DFT results

We ran vdW-DF2 on EtOH adsorbed on bare TiN(111), ending in Ti (coverage 1.08 per nm², intact) (remark: at best metastable, as a reacted form is lower in r2SCAN+rVV10) and found that its shortest interfacial O-Ti bond, adsorbate O to substrate Ti is 2.37 Å.